{"formula": "Cl substituting for Sc at the coincidence interface of Al3Sc(111) with N-terminated TiN(111)", "case": "one solute atom per 0.87 nm², matched at 1:4 surface cells, rotated by 0°, TiN strained by -3.4% and -3.4%", "xc": "RPBE", "remark": "the same calculation in r2SCAN missed its lab check; an idealized interface, with no sites tried inside the TiN; the conductor would break within itself first", "Rice-Wang change in the work of separation per solute atom (negative if embrittling) (solute on the Al3Sc fracture surface) [eV]": -1.87}
{"formula": "Cu (fcc) sigma-3 (112)[11̄0] symmetric tilt grain boundary containing F", "case": "one solute atom per 0.63 nm²", "xc": "RPBE", "remark": "only its sign in r2SCAN was checked against measurements", "Rice-Wang change in the work of separation per solute atom (negative if embrittling) (solute left where the cleavage finds it) [eV]": -1.60}
{"formula": "Ta at the coincidence interface of Ru(0001) with Ta-terminated WC-type TaN(0001)", "case": "one solute atom per 1.01 nm², matched at 16:13 surface cells, rotated by 13.9°, TaN strained by 2.2% and 2.2%", "xc": "DFT (r2SCAN)", "remark": "this method missed its lab check; an idealized interface, with no sites tried inside the TaN; the host has moments that may be an artifact; the conductor would break within itself first", "Rice-Wang change in the work of separation per solute atom (negative if embrittling) (solute on the Ru fracture surface) [eV]": -0.33, "change in the work of separation per area (solute on the Ru fracture surface) [J/m²]": -0.05}
{"formula": "Nb at the (101̄1)[12̄10] symmetric tilt grain boundary of hcp Ru", "case": "one solute atom per 0.66 nm²", "xc": "RPBE", "remark": "only its sign in r2SCAN was checked against measurements", "Rice-Wang change in the work of separation per solute atom (negative if embrittling) (solute at its most stable site on either fracture surface) [eV]": 0.05}